Simulation summary

| Compound | Space group | Method | Barrier to splitting gaseous H2O by a learned potential, which relaxed the structures [eV] | Barrier to splitting adsorbed H2O by a learned potential, which relaxed the structures [eV] |
|---|---|---|---|---|
| Au1 Pt5 (001) | C2/m, #12 | PET-MAD (on structures that it relaxed, not DFT) | 0.36 | 0.96 |
| Pt1 Sb1 Sn1 (100) | P2$_{1}$3, #198 | PET-MAD (on structures that it relaxed, not DFT) | 0.36 | 0.83 |